Calculated properties

Compound; Symmetry; Theory; Computed widest gap near the Fermi level [eV]; Computed gap between filled and empty levels [eV]
YGaF₆; Fm-3m, No. 225; HSE06; 9.029; 9.029